First-principles data

At the rVV10 level, a Lu dopant on a Nb site (Lu_{Nb}) (site 2 of 2) in NbSe2 [P63/mmc] (site fraction 1/12) shows a N(E) within ~0.4 eV of E_F of 0.623 states/eV per atom.

According to DD-r2SCANH, BSeS [P-1] has a calculated band gap E_g of 3.62 eV.

At the N12-SX level, the (100) BeAg2SnSe4 surface [I-4] (5.9 Å slab) shows a calculated lowest direct band-gap energy E_dir of 0.860 eV.

At the DFT-LDA level, the (110) surface of Ag2ClBr [I-42d] (10.6 Å film) shows an ionisation energy of 6.54 eV.

According to Stillinger-Weber (force field), Cd4HgS2Se3 [R3m] has a Voigt–Reuss–Hill shear modulus of 31.59 GPa, an isotropic Young's modulus in the Voigt–Reuss–Hill (VRH) scheme of 79.79 GPa, an elastic constant C11 of 101.4 GPa, an elastic constant C12 of 34.90 GPa, an elastic constant C13 of 31.91 GPa and an elastic constant C33 of 104.9 GPa.

At the RS-DDH level, Bi substituting for Se in BeAg2GeSe4 [I-4] (1 in 16) shows a calculated widest DOS gap near the Fermi level E_F of 0.689 eV, a calculated electronic gap between occupied and empty levels of 0.689 eV, a total magnetic moment per cell of 1 Bohr magnetons and a highest spin moment of any atom of 0.210 Bohr magnetons.

At the MS-B86bl level, a neutral S-on-Se antisite defect (S_{Se}) in Y8CSe3S4 [R-3m] (32-atom supercell, referenced to the pure elements) (remark: doubtful: it includes the strain energy of another functional's geometry) shows a formation energy E_f of -0.49 eV.

According to GGA-PBEsol, W3Mo3Al2 [R32] has a formation energy of -0.16 eV per atom.

According to r²SCAN, a neutral Pd-site vacancy (V_{Pd}) (site 1 of 5) in CrPd12Bi3 [P4/mmm] (periodic cell with 32 atoms) has a mean radial displacement of the defect's first coordination shell (positive outward) of -0.074 Å and a maximum atomic displacement in the host lattice of 0.117 Å.

According to optB88-vdW, a Sn dopant on a Li site (Sn_{Li}) (site 1 of 3) in Li7TaO6 [R3] (site fraction 1/14) (remark: doubtful: it includes the strain energy of another functional's geometry) has a substitution energy E_sub of 5.94 eV.

According to r²SCAN, a neutral Cs vacancy (9-fold site) in Cs3IrF6 [C2/m] (30-atom cell) has a total magnetic moment per cell of 1 Bohr magnetons.

At the WC level, a neutral Zn-site vacancy (V_{Zn}) (site 3 of 3) in ScZn3InO6 [R3m] (periodic cell with 33 atoms) shows a total magnetic moment per cell of 2 Bohr magnetons and a highest spin moment of any atom of 0.225 Bohr magnetons.

According to HSEsol, the (100) Al2BP2As surface [I-4m2] (7.3 Å slab) has an electron affinity χ of 4.62 eV.

According to GGA-PBEsol, Cu3VSe3S [R3m] has an electron band mass of 1.50 m_e.

According to AM05, Ni2AgSn4 [R-3m] has a N(E) within ~0.4 eV of E_F of 0.368 states/eV per atom.

According to r2SCAN+D3(BJ), a neutral Ir-site vacancy (v_{Ir}) in TiV2Ir [F-43m] (periodic cell with 32 atoms) (remark: doubtful) has a degree of spin polarisation around E_F of -45.28 % and a highest spin moment of any atom of 2.044 Bohr magnetons.

At the r²SCAN level, a neutral Si-site vacancy (V_{Si}) (10-fold site) in Mo3Si4 [I4/mmm] (periodic cell with 35 atoms) shows a N(E) within ~0.4 eV of E_F of 0.311 states/eV per atom.

At the HISS level, La3LuAl4O12 [Im-3m] (remark: doubtful: it includes the strain energy of another functional's geometry) shows a formation energy referenced to the Pm-3m phases of LaAlO3 and LuAlO3 of 6.613 meV per atom.

At the HSE level, the (010) surface of Ge2Bi2Se5 [Cm] (11.5 Å film) shows a calculated band gap E_g of 1.35 eV.

According to HSE, a neutral In interstitial in InGa2AlS6 [C2/c] (40-atom cell, from the pure elements) (remark: doubtful: it includes the strain energy of another functional's geometry) has a formation energy E_f of 2.74 eV.

According to r²SCAN, a neutral Pt-on-Ni antisite defect (Pt_{Ni}) (site 2 of 2) in PtNi6Ge [P-6m2] (24-atom supercell, referenced to the pure elements) (remark: doubtful: it includes the strain energy of another functional's geometry) has a formation energy E_f of 0.21 eV.

At the DFT-LDA level, a neutral As vacancy in Al2AsSb [Pmc21] (64-atom cell, from the pure elements) (remark: doubtful: it includes the strain energy of another functional's geometry) shows a formation energy E_f of 4.06 eV.

According to mTASK, Sr2SbAsO6 [C2/m] has an electron band mass of 0.29 m_e.

At the HSE level, a Ge dopant on a C site (Ge_{C}) (site 1 of 2) in NaLa2C3O9F [P-6m2] (site fraction 1/9) shows a calculated widest DOS gap near the Fermi level E_F of 5.630 eV and a calculated electronic gap between occupied and empty levels of 5.630 eV.

According to r²SCAN, the (10-10) SrRuGe3 surface [P63/mmc] (10.6 Å slab) has an average nearest-neighbor distance ⟨d_NN⟩ of 2.602 Å, a slab thickness d between the centres of the outermost atoms of 9.327 Å and a min. internuclear distance of 2.410 Å.

According to vdW-DF2, a Cd dopant on an Al site (Cd_{Al}) (site 3 of 3) in RuNi4Al5 [P4/mmm] (site fraction 1/20) has a N(E) within ~0.4 eV of E_F of 0.490 states/eV per atom.

At the SevenNet-l3i5 (machine-learned potential) level, La2Ir2RuNi [C2/m] shows an average volume per atom of 18.7 Å³ per atom.

At the HSE level, the (10-10) surface of Sc3ZnAl3Si2 [P-62m] (11.6 Å film) shows an E_vac − E_F of 3.29 eV.

At the HSE level, a neutral S-site vacancy (V_{S}) in Sc2TeS [P63/mmc] (periodic cell with 32 atoms) shows a N(E) within ~0.4 eV of E_F of 0.394 states/eV per atom.

According to SCAN, a neutral Ag vacancy in CaAg2AlS4 [I-42m] (32-atom cell, from the pure elements) (remark: doubtful: it includes the strain energy of another functional's geometry) has a formation energy E_f of 0.70 eV.

According to SCAN, PbB4O7 [Pmn21] has a calculated widest DOS gap near the Fermi level E_F of 4.598 eV and a calculated electronic gap between occupied and empty levels of 4.598 eV.

According to r²SCAN, Hf7Ti5N16 [Pm] has a hole eff. mass (directional harmonic avg.) of 0.702 m_e.